DFT results

| compound | space group | case | method | result |
|---|---|---|---|---|
| ordered Cd₀.₂Hg₀.₈Se₀.₂Te₀.₈(0 1 0) slab | Imm2 | 9.1 Å thick film | PBEsol | electron affinity 4.36 eV |
| PtNi₂Cu₃(11-20) slab | P3m1 | 3.9 Å thick film | MACE-MPA-0 (machine-learned potential) | surface formation energy 1.79 J m-2 |